Calculated properties

Formula; Symmetry; Case; Theory; Remark; Result
tetragonal LuCu2O4; I41/a, tetragonal; Cd-on-Cu substitution, substitution level 1/8; PBEsol+DMFT; doubtful: the cells may differ in a second way, such as a distortion that only some of them made, so their differences needn't come from the stated change; largest lasting moment of a d shell in the paramagnet 0.538 μB
Na3ErCl6; P21/c; (010) surface, 3.6 Å film; r²SCAN+SOC; -; net magnetic moment 0.3 μB per atom
trigonal CoCu3In6; P3m1, trigonal; (11-20) slab, film thickness 8.9 Å; HSE; -; calculated band gap 0.0 eV
monoclinic Ge2SSe3; Cm, monoclinic; Te-on-Se substitution (site 3 of 3), dopant: Te, 16.7%; HSE06+D3(BJ); -; "calculated widest gap near the Fermi level 1.547 eV; calculated gap between filled and empty levels 1.547 eV"
1T-zirconium ditelluride; P-3m1, trigonal; -; rev-vdW-DF2; doubtful; density of states within about 0.4 eV of the Fermi level 0.306 states/eV per atom
hexagonal CaCuSb; P63/mmc, hexagonal; (11-20) slab, film thickness 8.8 Å; HSE; -; ionization potential 4.3 eV
SrInSn4; Immm; (010) surface, 10.5 Å film; GGA-PBEsol; -; "mean distance to the nearest neighbour 3.063 Å; distance between the film's outermost nuclei 9.951 Å; shortest distance between two atoms 2.952 Å"
monoclinic ZrPtSe4; C2/m, monoclinic; -; LDA; doubtful: it includes the strain energy of another functional's geometry; formation energy -0.8 eV per atom
BaAgZn2; R3m; (11-20) surface, 6.7 Å film; r²SCAN; -; "mean distance to the nearest neighbour 2.740 Å; distance between the film's outermost nuclei 5.555 Å; shortest distance between two atoms 2.511 Å"
trigonal HgZn3S3Te; P3m1, trigonal; (11-20) slab, film thickness 6.0 Å; EV93; -; ionization potential 5.3 eV
orthorhombic Sr2Au3Ga4Sb; C222, orthorhombic; Si-on-Ga substitution (site 2 of 3), substitution level 1/12; LDA; -; density of states within about 0.4 eV of the Fermi level 0.352 states/eV per atom
orthorhombic MgCd2S2Se; Imm2, orthorhombic; Bi-on-Se substitution, substitution level 1/5; DD-r²SCANH; -; "calculated widest gap near the Fermi level 1.588 eV; calculated gap between filled and empty levels 1.588 eV; net spin moment of the cell 1 μB; largest spin moment on one atom 0.317 μB"
rhombohedral La3Y5S8; R-3m, rhombohedral; P-on-S substitution (next to 2 La and 4 Y), substitution level 1/16; PET-MAD-S 1.6 (machine-learned potential); -; substitution energy 0.7 eV
tetragonal V4Pd5; I4/mmm, tetragonal; (001) slab, film thickness 7.4 Å; GGA-PBEsol; -; work function 4.5 eV
orthorhombic YbAu3; Pmmn, orthorhombic; (100) slab, film thickness 7.4 Å; r²SCAN; doubtful; density of states within about 0.2 eV of the Fermi level 2.922 states/eV per atom
tetragonal PtPd2Cu9; P4/mmm, tetragonal; neutral vacant Cu site (site 1 of 4), 48-atom simulation cell, with respect to the elemental phases; HSE; doubtful: it includes the strain energy of another functional's geometry; formation energy 1.4 eV
hexagonal Ta6Ga5; P63/mmc, hexagonal; neutral vacant Ga site (next to 8 Ta), 44 atoms/cell; r²SCAN+D3(BJ); -; density of states within about 0.4 eV of the Fermi level 0.410 states/eV per atom
rhombohedral HfTi3VN5; R3m, rhombohedral; Fe-on-vanadium substitution, substitution level 1/4; GGA-PBEsol; doubtful: two programs disagree under PBEsol; substitution energy 2.5 eV
PtPd3Au2; P4/mmm; -; r²SCAN+SOC; -; density of states within about 0.4 eV of the Fermi level 0.995 states/eV per atom
monoclinic Ge6Si5C; Pm, monoclinic; neutral vacant Si site (site 1 of 5), 72-atom simulation cell, with respect to the elemental phases; MACE-MPA-0 (machine-learned potential); doubtful: a label or description may not fit the structure that was computed; formation energy 1.2 eV
AgIn5; -; film with its surfaces parallel to the (010) planes, approximately 13 Å thick, with Pb on the outermost In sites; r²SCAN; doubtful; density of states within about 0.2 eV of the Fermi level 0.458 states/eV per atom
cubic Sr4PoS3; Pm-3m, cubic; -; r²SCAN; -; calculated band gap 2.6 eV
tetragonal Co2HfSi2; I4/mmm, tetragonal; Ga-on-Co substitution, substitution level 1/10; BLYP; doubtful: it includes the strain energy of another functional's geometry; substitution energy 2.2 eV
monoclinic KAg3Te2; C2/m, monoclinic; (110) slab, film thickness 4.3 Å; HSE; -; ionization potential 4.9 eV